Simulation summary

Task: estimate the r2SCAN result for F at the Σ7 (321)[-111] symmetric tilt grain boundary in bcc Mo (one solute atom per 0.93 nm²) (remark: only its sign was checked against measurements).
Answer: Rice-Wang change in the work of separation per solute atom (negative if embrittling) (solute at its most stable site on either fracture surface) -3.27 eV and change in the work of separation per area (solute at its most stable site on either fracture surface) -0.56 J/m²

Task: estimate the PBEsol result for P segregated at the Σ3 (111)[11̄0] symmetric tilt grain boundary in fcc Cu (0.66 nm² per solute atom) (remark: only its sign in r2SCAN was checked against measurements).
Answer: Rice-Wang change in the work of separation per solute atom (negative if embrittling) (solute at its most stable site on either fracture surface) -0.89 eV